Calculated properties

Ge segregant at the Al-terminated Rh(111)/α-Al2O3(0001) coincidence interface, one solute per 0.75 nm² of interface, lattice-matched at 3:1 surface cells with a 30° twist, mismatch strain of -2.2% and -2.2% taken up by Al2O3 / r2SCAN (remark: not checked against measurements; an idealized interface, with no sites tried inside the Al2O3; the cell's two interfaces act on each other across the thin layer; the host has moments that may be an artifact) / fracture-surface segregation energy of a solute in Rh, from a bulk substitutional site to the Rh fracture surface, negative if bound -0.92 eV